Calculated properties

2×2 In adatom structure of clean InN(0001), reaction CH4(g) → CH3* + H* (dissociative adsorption; CH3 goes to the In rest atom and H to the In adatom) at an adatom and the nearest rest atom (bare In and bare In), 1.30 nm² slab cell; transition-state theory on RPBE//r2SCAN+rVV10 (remark: r2SCAN+rVV10 missed its lab check on barriers; its electronic state is in doubt; the path was followed in a higher electronic state); log10 r (r in s⁻¹ per free site), from the gas phase at 1 Torr and 400 °C -11.4; log10 r (r in s⁻¹ per free site), from the gas phase at 1 Torr and 550 °C -8.7; log10 r (r in s⁻¹ per free site), from the gas phase at 1 Torr and 700 °C -6.7
first intermediate of Si-N bond cleavage by H3PO4 in the silicon nitride cluster model SiF3-NHSiH3 in water, 1 further explicit water, etchant at 1 mol/L, associative path; at this point: adduct; ωB97M-V/SMD//B3LYP-D4; Wiberg bond order between the central Si and the leaving N 0.81; intrinsic atomic orbital partial charge on the central silicon atom 1.98 e; q_IAO(leaving N) -1.20 e; bond order (Wiberg) of the new Si–O linkage 0.42
ZnF2 (110) surface, reaction Zn* + 2 F* + H2O(g) → Zn vacancy + ZnF(OH)(g) + HF(g) at a top Zn atom (originally bonded to 5 F), lateral cell area of 1.65 nm²; HSE06-D3(BJ)//r2SCAN+rVV10 (remark: r2SCAN+rVV10 missed its lab check on which materials etch); overall ΔE per removed atom 3.87 eV
4H-SiC, germanium at the silicon position next to fluorine at the carbon position, 4H polytype, charge 0, spin 1/2, on the hexagonal site of Si and the quasi-cubic site of C, about C1 symmetry, nucleus: C with 4 Si at 1.87 to 1.90 Å, 4.41 Å from the atom with the most spin; DD-PBE0 on HSE06 geometries; isotropic ¹³C hyperfine coupling constant 31.0 MHz; dipolar ¹³C hyperfine coupling constant T (A∥ = a_iso + 2T) 1.53 MHz; atomic spin population (Voronoi partitioning) 0.018 electrons
alpha-quartz SiO2 (space group P3221, #154), iridium at the silicon position, charge -1, spin 1, about C2 symmetry, nucleus: Si with 4 O at 1.60 to 1.63 Å, 3.03 Å from the atom with the most spin, mean of 2 alike; HSE06 (remark: the isotropic part lacks core polarization); ²⁹Si isotropic hyperfine coupling constant 0.05 MHz; anisotropic ²⁹Si hyperfine constant b (A∥ = a + 2b) -0.82 MHz
zinc-blende GaP (space group F-43m, #216), nitrogen at the phosphorus position next to magnesium at the gallium position, charge -1, C3v symmetry, atom: the defect's N, with 3 Ga and 1 Mg as neighbours; r²SCAN; largest eigenvalue of the on-site force-constant matrix (all other atoms held fixed) 13.0 eV/Å²; intermediate principal value of the onsite force-constant tensor Φ_ii (all other atoms clamped) 12.9 eV/Å²; smallest eigenvalue of the on-site force-constant matrix with all other atoms held fixed 11.1 eV/Å²
amorphous indium-zinc oxide (1:2 In:Zn), Zn atom (bonded to 4 O; 3.62 Å from the defect) (the lower in shift of 2 such) at interstitial H (charge -1; as H on metal; nearest metals Zn at 1.7 Å, Zn at 1.7 Å, Zn at 2.6 Å, Zn at 2.7 Å and Zn at 2.9 Å); r²SCAN (remark: not checked against measurements; a learned potential made the glass; usually not the lowest form at this charge; includes a lasting rearrangement of the glass; without the cell's charged background, about 0.2 eV higher per unit of positive charge; with the core hole its sign may differ); Zn 1s XPS binding energy shift (initial-state approximation) referenced to the mean of all Zn sites in the defect-free film -0.34 eV; Zn 1s BE shift (initial state only, same atom, defective minus pristine) -0.09 eV
β-Ga2O3, oxygen vacancy next to sulfur at the oxygen position, charge +1, spin 1/2, on the O site with 3 Ga at a mean 1.91 Å and the O site with 3 Ga at a mean 1.91 Å, about C1 symmetry, nucleus: O with 3 Ga at 1.84 to 1.95 Å, 1.85 Å from the atom with the most spin; PBEsol on HSE06 geometries (remark: this charge is never the stable one); ¹⁷O Fermi contact term -28.4 MHz; anisotropic ¹⁷O hyperfine coupling constant b (A∥ = a + 2b) -6.50 MHz; oxygen-17 quadrupole coupling constant (QCC) 6.52 MHz; atomic spin population (Voronoi partitioning) 0.042 electrons
amorphous indium-zinc oxide (1:5 In:Zn), Zn atom (bonded to 4 O; 3.72 Å from the defect) at an O vacancy (charge 0; the missing O was bonded to 1 In and 3 Zn; nearest metals Zn at 1.3 Å, Zn at 1.5 Å, Zn at 2.1 Å, In at 2.6 Å and In at 3.4 Å); LAK on r2SCAN geometries (remark: such values missed their lab check; a learned potential made the glass; includes a lasting rearrangement of the glass); C_Q(⁶⁷Zn) 20.4 MHz
the reaction (CH3)3CNH2* → (CH3)3CNH* + H* on Mo(110) precovered with 10.7 CO per nm², 1.12 nm² cell; harmonic transition-state theory on RPBE//rev-vdW-DF2 (remark: may be too fast, as any rise to the separated fragments isn't counted); log10(k_f/s⁻¹) at 200 °C -24.9; log10(k_f/s⁻¹) at 300 °C -18.7; log10(k_f/s⁻¹) at 400 °C -14.4; log₁₀ of the reaction probability per gas-surface collision at 300 °C, without blocking by the layer -35.2
added Co atom in a-Zr2Al2O7, q = 0 e, averaged over the simulation cells; r2SCAN+rVV10 on r2SCAN geometries (remark: not checked against measurements; a learned potential made the glass; charge or spin leaves the guest in some cells; a lower path may be missing); migration energy barrier to a distance of 10 Å, referenced to the lowest site 1.96 eV
metal-insulator-metal stack (amorphous Al2O3, Mo(110) electrodes, O excess of 6.2 atoms/nm²), added Al atom (bonded to 3 O at 1.84 to 1.90 Å and 1 Mo at 2.75 Å; 1.0 Å outside the electrode's outer plane) at Al on Mo's site (1.0 Å outside the electrode's outer plane) in a stack; r2SCAN ΔSCF (remark: atoms' shifts narrowly missed their lab check; one small model of the interface; the stack has a lower, rebuilt form; the oxide's binding energies are probably too high); Al 2p BE (vs. E_F, calibrated to one measured line) 73.87 eV